Crystal	Symmetry	System	Theory	Remark	Surface energy per unit area [J/m²]
monoclinic Cu2MgSiSSe3(0 1 0) surface	Cm, monoclinic	d_slab = 11.9 Å	PBEsol+D3	doubtful: it includes the strain energy of another functional's geometry	0.89
orthorhombic CdPdCa(0 1 0) surface	Pnma, orthorhombic	d_slab = 8.6 Å	PET-OMat-S (machine-learned potential)	-	0.74
tetragonal Sn2Ca4N(0 0 1) surface	I4_1/amd, tetragonal	d_slab = 14.3 Å	HSE	doubtful: it includes the strain energy of another functional's geometry	0.57
beta-potassium tetrahydridoborate(1 0 0) surface	-	d_slab = 11.6 Å	GGA-PBEsol	-	0.23
tetragonal ordered In0.6Ga0.4P(1 0 0) surface	I-4m2, tetragonal	d_slab = 8.0 Å	r²SCAN	-	0.75
tetragonal HfAu(0 0 1) surface	P4/nmm, tetragonal	d_slab = 12.5 Å	LDA	doubtful: it includes the strain energy of another functional's geometry	2.89
orthorhombic PdRh5Y6(0 1 0) surface	Cmmm, orthorhombic	d_slab = 21.5 Å	PET-OMat-S (machine-learned potential)	-	1.15
tetragonal Au4PtY5(1 1 0) surface	P4/mmm, tetragonal	d_slab = 10.0 Å	LDA	doubtful: it includes the strain energy of another functional's geometry	1.39